DFT results

At the r²SCAN + spin-orbit coupling level, FeAl(BO₃)₂ [R3̄, No. 148] shows a magnetic anisotropy constant of 0.098 MJ/m³ and a magnetic anisotropy energy of 0.052 meV per magnetic atom.
According to DFT-r2SCAN, 119Sn Mössbauer spectroscopy of LiSrSnN [I4mm, No. 107] has an isomer shift against CaSnO3 or SnO2 (Sn) of 2.10 mm/s, a quadrupole splitting (Sn) of 1.33 mm/s, a field gradient Vzz (Sn) of -16.1 ×10²¹ V/m² and a field gradient's asymmetry (Sn) of 0.00.
At the r²SCAN+rVV10 level, K₂UNp₂Se₆ [C2/m, No. 12] shows an electrons per atom (filled shells, Np 5f) of 4.2, a band centre from the valence band top (filled shells, Np 5f) of -0.43 eV, an electrons per atom (filled shells, Se 4p) of 4.6 and a band centre from the valence band top (filled shells, Se 4p) of -2.50 eV.
At the DFT-HSE06 level, IrSiS [P2₁/c, No. 14] shows a calculated least direct gap of 1.95 eV, a calculated band gap with spin-orbit coupling of 1.75 eV and a calculated least direct gap with spin-orbit coupling of 1.86 eV.
According to DFT-r2SCAN, Ru₂SnSi [P4/mmm, No. 123] has a states at the Fermi level of 0.28 per eV per atom.
At the DFT-r2SCAN level, Mg₄PdGa [I422, No. 97] shows a shear modulus of 22.6 GPa, a Young's modulus of 60.7 GPa, a Poisson ratio of 0.34, a density of 3.95 g/cm³, a hydrostatic bulk modulus of 63.7 GPa and a universal anisotropy index of 5.4.
According to DFT-r2SCAN, HfFe₈Al₃ [P3m1, No. 156] has a sizes of spin moments (with spin-orbit coupling, Hf) of 0.47 μB.
At the DFT-r2SCAN level, FeAu2CrS4 [P-3m1] shows a formation energy of -0.54 eV/atom.
According to r²SCAN+rVV10, C₁₆H₁₃BrN₂O₃ [Cc, No. 9] has an electrons per atom (filled shells, N 2p) of 3.3, a band centre from the valence band top (filled shells, N 2p) of -5.04 eV, an electrons per atom (filled shells, Br 4p) of 5.0 and a band centre from the valence band top (filled shells, Br 4p) of -2.59 eV.
At the r²SCAN+rVV10 shifted to the HSE06 gap level, Hg(ClO₄)₂·6H₂O [P3̄m1, No. 164] shows an onset of direct absorption at 1 per μm of 6.18 eV, a calculated onset above band gap of 0.54 eV, an onset of direct absorption at 10 per μm of 6.50 eV, a direct absorption at 589 nm of 0.00 per μm and an efficiency of an ideal solar cell 0.5 μm thick by direct absorption of 0.0 %.
At the DFT-r2SCAN level, V₆IrSn [Pm3̄, No. 200] shows a mean Bader charge (V) of 0.60 e, a mean Bader charge (Ir) of -2.39 e and a mean Bader charge (Sn) of -1.23 e.
According to DFT-HSE06, Ca₃B₂S₆ [C2/c, No. 15] has a calculated band gap of 3.18 eV.
At the DFT-r2SCAN level, TbMg₃ [Fm3̄m, No. 225] shows a wavelength (dip in reflectance) of 440 nm and a reflectance (dip in reflectance) of 48 %.
According to DFT-r2SCAN, Ba₂Ag₄ZnIn₃ [P4̄m2, No. 115] has a width of hyperbolic range of 0.00 eV and a mean interband ε2 from 800 to 2500 nm of 36.
At the r²SCAN+rVV10 level, Cu₃NbTe₂Se₂ [Cmm2, No. 35] shows an elastic constant (C44) of 23.4 GPa, an elastic constant (C55) of 21.9 GPa and an elastic constant (C66) of 29.0 GPa.
At the r²SCAN+U level, Ba₂NpNbO₆ [C2/m, No. 12] shows a nearest neighbours (Nb–O) of 2.01 Å, a nearest neighbours (Np–O) of 2.33 Å and a nearest neighbours (Ba–O) of 2.74 Å.
At the DFT-r2SCAN level, CsK₂BO₃ [Pmmn, No. 59] shows an energy above hull of 0.0 meV/atom, a cohesive energy of 4.53 eV/atom and a density of 3.50 g/cm³.
At the r²SCAN+U shifted to the HSE06 gap level, RbFeCr₂O₈ [Pnma, No. 62] shows a refractive index at long wavelengths of 2.13, an electronic permittivity of 4.56, a refractive index at 589 nm of 2.26, a birefringence at long wavelengths of 0.016, a birefringence at 589 nm of 0.035 and a Abbe number of 11.
According to DFT-r2SCAN, Co6NiPd [C2/m] has a states at the Fermi level per eV per atom of its element (Co 3d) of 0.58, a states at the Fermi level per eV per atom of its element (Ni 3d) of 0.46 and a states at the Fermi level per eV per atom of its element (Pd 4d) of 0.21.
According to r²SCAN + spin-orbit coupling, Ca₂Bi₁₀O₁₇ [P1, No. 1] has a valence spin splitting of 11 meV, a valence spin splitting coefficient α of 0.13 eV Å, a conduction spin splitting of 120 meV and a conduction spin splitting coefficient α of 0.56 eV Å.
According to DFT-r2SCAN, Sr₂Ta₂O₇ (strontium pyrotantalate) [Cmcm, No. 63] has an electron density of states mass of 1.0 m_e, an effective density of conduction states at 300 K of 2.6e+19 per cm³, a distance to the next conduction band of 0.23 eV, a hole mass of 2.7 m_e, a hole density of states mass of 5.2 m_e and an effective density of valence states at 300 K of 3e+20 per cm³.
At the DFT-r2SCAN level, NbAsO4 [Pna21] shows a volume of 13.4 Å³/atom.
According to DFT-HSE06, Cd₃TeS₂ [Fdd2, No. 43] has a calculated least direct gap of 1.67 eV, a calculated band gap with spin-orbit coupling of 1.56 eV and a calculated least direct gap with spin-orbit coupling of 1.56 eV.
According to DFT-r2SCAN, Ca3RhAg [Fmmm] has a volume of 25.8 Å³/atom.